DFT results

Formula; Symmetry; Case; Method; Remark; Result
tantalum monophosphide(112̄0) surface; P6̄m2; d_slab = 13.1 Å; SCAN; -; average DOS within approximately ±0.2 eV of the Fermi level 0.347 states/eV per atom
Ir₃Rh(100) surface; I4/mmm; d_slab = 3.8 Å; DFT-PBE; -; average DOS within approximately ±0.2 eV of the Fermi level 2.005 states/eV per atom
NiCo₂Si₆(112̄0) surface; P3̄m1; d_slab = 5.6 Å; DFT-PBEsol; -; average DOS within approximately ±0.2 eV of the Fermi level 0.531 states/eV per atom
Ga₂NAs; P3m1; -; DFT-PBE; -; "average DOS within approximately ±0.2 eV of the Fermi level 0.133 states/eV per atom; Fermi velocity averaged over the Fermi surface 4.066 10⁵ m/s"
CoNiSi4; R-3m; (10-10) surface, 6.5 Å film; DFT-PBE; -; average DOS within approximately ±0.2 eV of the Fermi level 0.515 states/eV per atom
rock-salt indium(II) selenide(110) surface; Fm3̄m; d_slab = 10.5 Å; DFT-r2SCAN; -; average DOS within approximately ±0.2 eV of the Fermi level 0.370 states/eV per atom
HfTeS₂; P2₁/m; two-dimensional (2D) nanosheet, layer count 1; r2SCAN+rVV10; doubtful; average DOS within approximately ±0.2 eV of the Fermi level 0.095 states/eV per atom
MnCoAlSi; F-43m; (110) surface, 7.9 Å film; DFT-r2SCAN; doubtful; average DOS within approximately ±0.2 eV of the Fermi level 0.950 states/eV per atom
antifluorite dimagnesium plumbide; -; -; DFT-PBE; doubtful; average DOS within approximately ±0.2 eV of the Fermi level 0.117 states/eV per atom
LiNiAl₂(110) surface; Fm3̄m; d_slab = 4.2 Å; DFT-PBEsol; -; average DOS within approximately ±0.2 eV of the Fermi level 0.376 states/eV per atom
Li₃ZnSn; R3m; -; DFT-PBE; -; average DOS within approximately ±0.2 eV of the Fermi level 0.215 states/eV per atom
gamma-TiCu; -; -; DFT-PBEsol; -; "average DOS within approximately ±0.2 eV of the Fermi level 0.626 states/eV per atom; Fermi velocity averaged over the Fermi surface 3.788 10⁵ m/s"